Computed values

Q: What does LDA give for MnAu2Ag6 (space group C2/m)?
A: The magnetic moment is 0.5 μB/atom.

Task: estimate the HSE06 result for Zr₆AlGa₂N₃ (space group #12).
Answer: transverse speed of sound in a polycrystal 3.731 km/s and elastic Debye temperature 488.9 K

Q: What does r2SCAN give for a (0 1 0)-oriented surface of Pd₄Ag (space group #71) (7.8 Å slab)?
A: The work function is 5.0 eV.

Q: What does rev-vdW-DF2 give for Ge substituting for O in rock-salt CaO (space group Fm-3m) (1 in 27) (remark: doubtful: it includes the strain energy of another functional's geometry)?
A: The substitution energy is 10.4 eV.

Task: estimate the PBEsol result for a Br dopant on a Te site (Br_Te) in ZnInAsTe (space group #160) (1-in-7 replacement).
Answer: calculated widest gap near the Fermi level 0.218 eV and calculated gap between filled and empty levels 0.000 eV

Q: What does r2SCAN give for a Zn dopant on a Cd site (Zn_Cd) in CuCd₂GaTe₄ (space group #121) (1-in-8 replacement)?
A: The substitution energy is 0.0 eV.

Q: What does r2SCAN+D3(BJ) give for a neutral Sb vacancy in AlSbSe4 (space group C2/m) (36-atom cell)?
A: The density of states within about 0.4 eV of the Fermi level is 0.194 states/eV per atom.

Q: What does r2SCAN give for the (110) surface of Au3Cu (space group Pmmm) (8.1 Å film)?
A: The surface energy is 1.2 J/m2.

Task: estimate the r2SCAN result for Nb3TaVN5 (space group Cm).
Answer: volume 10 Å³/atom

Task: estimate the PBEsol result for a neutral Pd interstitial (Pdᵢ) in kotulskite (PdTe) (space group #194) (32-atom cell, Te-rich growth conditions).
Answer: formation energy 1.4 eV

Task: estimate the PBEsol result for a (1 1 0)-oriented surface of Ta₃V₂C₅ (space group #139) (6.5 Å slab).
Answer: surface energy 1.7 J/m2

Q: What does PBEsol give for a (0 0 1)-oriented surface of Ti₂AlO₅ (space group #63) (9.7 Å slab)?
A: The surface energy is 1.5 J/m2.

Q: What does rev-vdW-DF2 give for neutral Ta on the Ir site (Ta_Ir) in Hf₂TaIr (space group #123) (relative to the pure elements, supercell of 32 atoms) (remark: doubtful: it includes the strain energy of another functional's geometry)?
A: The formation energy is 2.6 eV.

Task: estimate the SevenNet-0 (machine-learned potential) result for P substituting for Ge (site 4 of 6) in SnGe3 (space group P-6m2) (1 in 36).
Answer: substitution energy 0.0 eV

Q: What does PBEsol give for Cu₂CdSnSe₃Te (space group #8)?
A: The formation energy is -0.3 eV/atom.

Task: estimate the PBEsol result for Ge substituting for Ga in AgCd2GaSe4 (space group I-42m) (1 in 5) (remark: doubtful).
Answer: substitution energy 1.4 eV

Task: estimate the r2SCAN result for a Cr dopant on a Fe site (Cr_Fe) (next to 4 B, 6 Co, 4 Fe and 1 Ni) in Fe₃Co₄NiB₄ (space group #38) (1-in-9 replacement).
Answer: density of states within about 0.4 eV of the Fermi level 0.609 states/eV per atom, spin polarisation near the Fermi level -48.40 %, net spin moment of the cell 37.33 μB and largest spin moment on one atom 2.588 μB

Task: estimate the HSE06 result for a Pd dopant on a Bi site (Pd_Bi) (5-fold site) in HP-Bi₂O₃ (space group #159) (Pd doping level: 6.25%).
Answer: calculated widest gap near the Fermi level 1.984 eV, calculated gap between filled and empty levels 1.984 eV, net spin moment of the cell 1 μB and largest spin moment on one atom 0.520 μB
In the lab, Bi2O3 (phase not stated) shows a band gap of 2.8 eV (n-type).

Q: What does HSE06 give for Rb₂Cu₂HfTe₄ (space group #21)?
A: The lattice constant a is 6.271 Å, the lattice constant b is 14.97 Å and the lattice constant c is 6.269 Å.

Task: estimate the r2SCAN result for a N dopant on an O site (N_O) in La₉Al₃O₂ (space group #164) (1-in-4 replacement).
Answer: density of states within about 0.4 eV of the Fermi level 0.842 states/eV per atom

Task: estimate the r2SCAN result for a (0 0 1)-oriented surface of IrCo₆Ni₅ (space group #71) (5.2 Å slab).
Answer: mean distance to the nearest neighbour 2.451 Å, distance between the film's outermost nuclei 3.479 Å and shortest distance between two atoms 2.426 Å

Task: estimate the HSE06 result for the (11-20) surface of RbK3Na2As2 (space group P3m1) (13.3 Å film).
Answer: mean distance to the nearest neighbour 3.178 Å, distance between the film's outermost nuclei 12.10 Å and shortest distance between two atoms 2.837 Å

Task: estimate the HSEsol+SOC result for a (11-20)-oriented surface of SrNiH₆ (space group #166) (9.3 Å slab) (remark: doubtful: it includes the strain energy of another functional's geometry).
Answer: surface energy 0.6 J/m2

Q: What does HSEsol give for a (1 0 0)-oriented surface of NaAcPb₂S₄ (space group #139) (14.8 Å slab)?
A: The ionization potential is 4.7 eV.